Within a mean-field microkinetic model on rev-vdW-DF2 (worse than guessing on published processes), thermal ALD of Ir on Ir(100) from Ir(hfac)(CO)2, then HCOOH (doses: 10 Pa for 2 s then 100 Pa for 10 s, with 5 s purges, hfac: hexafluoroacetylacetonate) (remark: this model missed its lab check; the model has no sink for the precursor's carbon, so any that stays limits growth; no growth of Ir, with solid C favoured; that may be false, as this functional puts deposition too far uphill) is found to have a net Ir growth per cycle at 100 °C of 0.00 atoms/nm², a net Ir growth per cycle at 200 °C of 0.0083 atoms/nm² and a net Ir growth per cycle at 300 °C of 0.00 atoms/nm².